First-principles data

Formula & Space group & Case & Theory & Substitutional energy [eV] \\
\hline
Al5NiPd4 & P4/mmm, no. 123 & Ge_Al center (site 1 of 3), 1 of 20 replaced & PET-OMat-S (machine-learned potential) & 1.34 \\